Simulation summary

Q: What does r2SCAN meta-GGA give for SrMg16Al12 in R3m?
A: The V_zz(Sr) is -0.55 ×10²¹ V/m², the strontium electric field gradient (EFG) asymmetry parameter is 0.00, the absolute value of eQV_zz/h at the strontium nucleus is 4.02 MHz and the maximum strontium nuclear quadrupole resonance (NQR) frequency is 0.671 MHz.

Task: estimate the r2SCAN meta-GGA result for PbBiSbO6 in P-31c.
Answer: V_zz(Pb) 19.0 ×10²¹ V/m², lead electric field gradient (EFG) asymmetry parameter 0.00, V_zz(Bi) -4.36 ×10²¹ V/m², bismuth electric field gradient (EFG) asymmetry parameter 0.00, absolute value of eQV_zz/h at the bismuth nucleus 44.5 MHz and maximum bismuth nuclear quadrupole resonance (NQR) frequency 7.42 MHz

Task: estimate the r2SCAN meta-GGA result for Sr2CeSnO6 in P21/c.
Answer: V_zz(Sn) 1.19 ×10²¹ V/m² and tin electric field gradient (EFG) asymmetry parameter 0.70

Q: What does r2SCAN+rVV10 give for RbPuH2Br8 in P-1?
A: The V_zz(Rb) is -1.11 ×10²¹ V/m², the rubidium electric field gradient (EFG) asymmetry parameter is 0.29, the absolute value of eQV_zz/h at the rubidium nucleus is 3.57 MHz, the maximum rubidium nuclear quadrupole resonance (NQR) frequency is 1.81 MHz, the V_zz(H) is 1.60 ×10²¹ V/m² and the hydrogen electric field gradient (EFG) asymmetry parameter is 0.02.

Task: estimate the r2SCAN meta-GGA result for ZnAl6 in Cmcm.
Answer: V_zz(Zn) 2.80 ×10²¹ V/m², zinc electric field gradient (EFG) asymmetry parameter 0.93, absolute value of eQV_zz/h at the zinc nucleus 8.25 MHz and maximum zinc nuclear quadrupole resonance (NQR) frequency 2.21 MHz

Q: What does r2SCAN meta-GGA give for Cu2Al in P-3m1?
A: The V_zz(Al) is 0.25 ×10²¹ V/m², the aluminum electric field gradient (EFG) asymmetry parameter is 0.02, the absolute value of eQV_zz/h at the aluminum nucleus is 0.872 MHz and the maximum aluminum nuclear quadrupole resonance (NQR) frequency is 0.262 MHz.

Q: What does r2SCAN meta-GGA give for BaCaNi4Si2 in P-6m2?
A: The V_zz(Ba) is -27.0 ×10²¹ V/m², the barium electric field gradient (EFG) asymmetry parameter is 0.00, the absolute value of eQV_zz/h at the barium nucleus is 154 MHz, the maximum barium nuclear quadrupole resonance (NQR) frequency is 77.0 MHz, the V_zz(Ca) is -3.72 ×10²¹ V/m² and the calcium electric field gradient (EFG) asymmetry parameter is 0.00.

Q: What does r2SCAN meta-GGA give for TlCuO in I-4m2?
A: The V_zz(Tl) is -18.0 ×10²¹ V/m², the thallium electric field gradient (EFG) asymmetry parameter is 0.87, the V_zz(Cu) is -8.72 ×10²¹ V/m², the copper electric field gradient (EFG) asymmetry parameter is 0.22, the absolute value of eQV_zz/h at the copper nucleus is 46.4 MHz and the maximum copper nuclear quadrupole resonance (NQR) frequency is 23.4 MHz.

Task: estimate the r2SCAN+rVV10 result for Tl3YCl6 in C2.
Answer: V_zz(Y) 0.77 ×10²¹ V/m² and yttrium electric field gradient (EFG) asymmetry parameter 0.90

Task: estimate the r2SCAN+rVV10 result for BaAg2ScSe4 in I222.
Answer: V_zz(Ag) -7.82 ×10²¹ V/m², silver electric field gradient (EFG) asymmetry parameter 0.84, V_zz(Ba) -2.86 ×10²¹ V/m², barium electric field gradient (EFG) asymmetry parameter 0.26, absolute value of eQV_zz/h at the barium nucleus 16.3 MHz and maximum barium nuclear quadrupole resonance (NQR) frequency 8.26 MHz

Task: estimate the r2SCAN meta-GGA result for CsRbHg2F8 in I-4.
Answer: V_zz(Cs) -4.73 ×10²¹ V/m², cesium electric field gradient (EFG) asymmetry parameter 0.00, absolute value of eQV_zz/h at the cesium nucleus 0.392 MHz, maximum cesium nuclear quadrupole resonance (NQR) frequency 0.084 MHz, V_zz(Rb) -2.40 ×10²¹ V/m² and rubidium electric field gradient (EFG) asymmetry parameter 0.00

Task: estimate the r2SCAN+rVV10 result for BaSrNi3 in P3m1.
Answer: V_zz(Ba) -12.3 ×10²¹ V/m², barium electric field gradient (EFG) asymmetry parameter 0.00, absolute value of eQV_zz/h at the barium nucleus 70.1 MHz, maximum barium nuclear quadrupole resonance (NQR) frequency 35.1 MHz, V_zz(Sr) -4.87 ×10²¹ V/m² and strontium electric field gradient (EFG) asymmetry parameter 0.00

Task: estimate the r2SCAN meta-GGA result for Nb2CoRu5B2 in P4/mbm.
Answer: V_zz(Nb) 4.04 ×10²¹ V/m², niobium electric field gradient (EFG) asymmetry parameter 0.50, absolute value of eQV_zz/h at the niobium nucleus 31.3 MHz, maximum niobium nuclear quadrupole resonance (NQR) frequency 5.10 MHz, V_zz(Co) 1.85 ×10²¹ V/m² and cobalt electric field gradient (EFG) asymmetry parameter 0.00

Q: What does r2SCAN meta-GGA give for SrAu3In3 in Pmmn?
A: The V_zz(Sr) is -1.38 ×10²¹ V/m², the strontium electric field gradient (EFG) asymmetry parameter is 0.34, the absolute value of eQV_zz/h at the strontium nucleus is 10.2 MHz and the maximum strontium nuclear quadrupole resonance (NQR) frequency is 1.68 MHz.

Task: estimate the r2SCAN+U+rVV10 result for LiTl3Mn2Br9 in P-3m1.
Answer: V_zz(Li) 0.00 ×10²¹ V/m², V_zz(Mn) 0.33 ×10²¹ V/m², manganese electric field gradient (EFG) asymmetry parameter 0.00, absolute value of eQV_zz/h at the manganese nucleus 2.61 MHz and maximum manganese nuclear quadrupole resonance (NQR) frequency 0.782 MHz

Task: estimate the r2SCAN meta-GGA result for La6Ru2Au in C2/m.
Answer: V_zz(Ru) 16.3 ×10²¹ V/m², ruthenium electric field gradient (EFG) asymmetry parameter 0.37, absolute value of eQV_zz/h at the ruthenium nucleus 181 MHz and maximum ruthenium nuclear quadrupole resonance (NQR) frequency 52.9 MHz

Q: What does r2SCAN+rVV10 give for SrB2Cl8 in C2/c?
A: The V_zz(Sr) is 1.59 ×10²¹ V/m², the strontium electric field gradient (EFG) asymmetry parameter is 0.42, the absolute value of eQV_zz/h at the strontium nucleus is 11.7 MHz, the maximum strontium nuclear quadrupole resonance (NQR) frequency is 1.93 MHz, the V_zz(B) is -0.72 ×10²¹ V/m² and the boron electric field gradient (EFG) asymmetry parameter is 0.67.

Q: What does r2SCAN+U give for clinopyroxene CaFeGe2O6?
A: The V_zz(Ca) is -2.68 ×10²¹ V/m², the calcium electric field gradient (EFG) asymmetry parameter is 0.93, the absolute value of eQV_zz/h at the calcium nucleus is 2.65 MHz, the maximum calcium nuclear quadrupole resonance (NQR) frequency is 0.514 MHz, the V_zz(Fe) is 19.9 ×10²¹ V/m² and the iron electric field gradient (EFG) asymmetry parameter is 0.16.

Q: What does r2SCAN+rVV10 give for LaSb2P in Pm?
A: The V_zz(La) is 8.42 ×10²¹ V/m², the lanthanum electric field gradient (EFG) asymmetry parameter is 0.63, the absolute value of eQV_zz/h at the lanthanum nucleus is 42.0 MHz, the maximum lanthanum nuclear quadrupole resonance (NQR) frequency is 8.61 MHz, the V_zz(P) is 12.0 ×10²¹ V/m² and the phosphorus electric field gradient (EFG) asymmetry parameter is 0.01.

Q: What does r2SCAN meta-GGA give for LaY2Pd2AgIn3 in Amm2?
A: The V_zz(La) is 2.26 ×10²¹ V/m², the lanthanum electric field gradient (EFG) asymmetry parameter is 0.19, the absolute value of eQV_zz/h at the lanthanum nucleus is 11.3 MHz, the maximum lanthanum nuclear quadrupole resonance (NQR) frequency is 2.40 MHz, the V_zz(Y) is 2.99 ×10²¹ V/m² and the yttrium electric field gradient (EFG) asymmetry parameter is 0.31.

Task: estimate the r2SCAN+rVV10 result for Sr2Ag2US6 in C2/m.
Answer: V_zz(Ag) -10.2 ×10²¹ V/m², silver electric field gradient (EFG) asymmetry parameter 0.64, V_zz(Sr) 3.39 ×10²¹ V/m², strontium electric field gradient (EFG) asymmetry parameter 0.52, absolute value of eQV_zz/h at the strontium nucleus 25.0 MHz and maximum strontium nuclear quadrupole resonance (NQR) frequency 4.08 MHz

Q: What does r2SCAN meta-GGA give for SrRuO4 in I41/a?
A: The V_zz(Sr) is -2.13 ×10²¹ V/m², the strontium electric field gradient (EFG) asymmetry parameter is 0.00, the absolute value of eQV_zz/h at the strontium nucleus is 15.7 MHz, the maximum strontium nuclear quadrupole resonance (NQR) frequency is 2.61 MHz, the V_zz(Ru) is 4.96 ×10²¹ V/m² and the ruthenium electric field gradient (EFG) asymmetry parameter is 0.00.

Task: estimate the r2SCAN+rVV10 result for CsTlSiTe2S in C2/m.
Answer: V_zz(Si) 1.99 ×10²¹ V/m², silicon electric field gradient (EFG) asymmetry parameter 0.70, V_zz(S) -12.1 ×10²¹ V/m², sulfur electric field gradient (EFG) asymmetry parameter 0.65, absolute value of eQV_zz/h at the sulfur nucleus 20.3 MHz and maximum sulfur nuclear quadrupole resonance (NQR) frequency 10.8 MHz

Q: What does r2SCAN meta-GGA give for Cs2LiLa(BO3)2 in Pbcm?
A: The V_zz(Cs) is 8.31 ×10²¹ V/m², the cesium electric field gradient (EFG) asymmetry parameter is 0.73, the absolute value of eQV_zz/h at the cesium nucleus is 0.689 MHz, the maximum cesium nuclear quadrupole resonance (NQR) frequency is 0.139 MHz, the V_zz(Li) is 0.113 ×10²¹ V/m² and the lithium electric field gradient (EFG) asymmetry parameter is 0.43.